Simulation summary

monolayer GaSe-type GaTe on a polar monolayer of α-In2Se3, 1×1 on 1×1 cells, the polar layer strained to fit, as the polar layer's dipole switches from away from GaSe-type GaTe to toward it by rev-vdW-DF2 (remark: not checked against measurements; sensitive to the choice of valence shells) -> change in energy 2.24 meV/Å²
polar α-In₂Se₃-type monolayer Ga₂Te₃ covered with a monolayer of PtS₂, 2×2 on √3×√3R30° supercell, mismatch taken by the polar layer, difference toward-PtS₂ minus away-from-PtS₂ dipole by rev-vdW-DF2 (remark: not checked against measurements; rough, as the gap is nearly or fully closed; sensitive to the choice of valence shells) -> change in energy 1.02 meV/Å²
polar α-In₂Se₃-type monolayer Al₂Se₃ covered with a monolayer of ZrSe₂, 1×1 on 1×1 supercell, polar layer strained to match, on reversing its polarization from pointing away from ZrSe₂ to pointing toward it by rev-vdW-DF2 (remark: not checked against measurements; rough, as the gap is nearly or fully closed; sensitive to the choice of valence shells) -> change in energy 0.31 meV/Å²